Computed values

Formula	System	Theory	Remark	Ligand uptake energy (negative = exothermic) [eV]
F-covered monoclinic ZrO2(-111), 18.0 F atoms/nm²	reaction Zr(OH)* + F* + H2O(g) → Zr(OH)2* + HF(g) at a top Zr atom (originally bonded to 6 F; already out on the surface, 6.4 Å from its lattice site), in a rebuilt form of the surface, 1.33 nm² cell	HSE06-D3(BJ)//r2SCAN+rVV10	not checked against measurements; a state may be metastable; includes a rearrangement of the surface; the surface has many rebuilt forms, and lower ones may exist; the surface is metastable, as it has a lower form	-0.02
ZnF2 surface with (110) orientation	reaction Zn(N2H4)* + N2H4(g) → Zn(N2H4)2* at a top Zn atom (originally bonded to 5 F), 1.65 nm² cell	RPBE//r2SCAN+rVV10	not checked against measurements; a state may be metastable	-0.22
GaF3(01-12) with one added GaF3 unit	reaction Ga(NH3)* + NH3(g) → Ga(NH3)2* at the added Ga atom (originally bonded to 6 F), 2.01 nm² cell	r2SCAN+rVV10	not checked against measurements; a state may be metastable	-1.76
β-ZrF4(100) + 1 ZrF4 unit	reaction Zr(OiPr)3* + F* + iPrOH(g) → Zr(OiPr)4* + HF(g) at the added Zr atom (originally bonded to 6 F), 1.54 nm² cell	r2SCAN+rVV10	not checked against measurements; a state may be metastable	0.03
α-AlF3(01-12) at its sixfold site	reaction Al(C2H5)* + F* + C2H6(g) → Al(C2H5)2* + HF(g) at a top Al atom (originally bonded to 6 F), 1.92 nm² cell	HSE06-D3(BJ)//r2SCAN+rVV10	not checked against measurements; a state may be metastable	3.27
surface-fluorinated α-Al2O3(0001), 10.2 F nm⁻²	reaction Al(CF3COO)2* + F* + CF3COOH(g) → Al(CF3COO)3* + HF(g) at a top Al atom (originally bonded to 3 F and 3 O), in a rebuilt form of the surface, 1.37 nm² cell	ωB97M-V//r2SCAN+rVV10	not checked against measurements; a state may be metastable; the surface has many rebuilt forms, and lower ones may exist	0.07
surface-fluorinated bixbyite In2O3(111) (F coverage: 3.4 atoms/nm²)	reaction In(OH)* + F* + H2O(g) → In(OH)2* + HF(g) at a top In atom (originally bonded to 3 O and 3 F), 1.78 nm² cell	r2SCAN+rVV10	not checked against measurements	0.21
fluorinated anatase TiO2(101) (10.3 F nm⁻²)	reaction Ti* + F* + Ga(NMe2)3(g) → Ti(NMe2)* + GaF(NMe2)2(g) at a top Ti atom (originally bonded to 4 O and 2 F), 1.16 nm² cell	RPBE//r2SCAN+rVV10	not checked against measurements	-0.10
BaF2 surface with (111) orientation	reaction Ba* + F* + HCl(g) → BaCl* + HF(g) at a top Ba atom (originally bonded to 7 F), 1.48 nm² cell	rev-vdW-DF2//r2SCAN+rVV10	not checked against measurements	-0.22
β-phase PbF2(111)	reaction Pb(Me2amd)* + F* + H(Me2amd)(g) → Pb(Me2amd)2* + HF(g) (Me2amd = N,N'-dimethylacetamidinate) at a top Pb atom (originally bonded to 7 F), 1.35 nm² cell	ωB97M-V//r2SCAN+rVV10	not checked against measurements; may include a rearrangement of the surface	0.72
(111)-oriented bixbyite Y2O3 with a clean surface	reaction Y(tfac)2* + Htfac(g) → Y(tfac)3* + H* (on O) (tfac = trifluoroacetylacetonate) at a top Y atom (originally bonded to 5 O), 1.94 nm² cell	RPBE//r2SCAN+rVV10	not checked against measurements; a state may be metastable	-0.24
HfF4(-111)	reaction HfH2* + F* + H2(g) → HfH3* + HF(g) at a top Hf atom (originally bonded to 6 F), 1.78 nm² cell	r2SCAN+rVV10	not checked against measurements	2.08
LaCl3 surface with (10-10) orientation	reaction La* + en(g) → La(en)* (en = ethylenediamine) at a top La atom (originally bonded to 8 Cl), 1.96 nm² cell	RPBE//r2SCAN+rVV10	not checked against measurements	-0.95
Ni(111) with an adatom	reaction Ni(CO)* + CO(g) → Ni(CO)2* at the added Ni atom (originally bonded to 3 Ni), 1.30 nm² cell	RPBE//r2SCAN+rVV10	not checked against measurements	-1.48
MnCl2 surface with (10-14) orientation	reaction Mn(OCH3)* + Cl* + CH3OH(g) → Mn(OCH3)2* + HCl(g) at a top Mn atom (originally bonded to 5 Cl), 1.58 nm² cell	RPBE//r2SCAN+rVV10	not checked against measurements	0.62
MgF2 surface with (110) orientation	reaction Mg* + en(g) → Mg(en)* (en = ethylenediamine) at a top Mg atom (originally bonded to 5 F), 1.58 nm² cell	HSE06-D3(BJ)//r2SCAN+rVV10	not checked against measurements	-2.61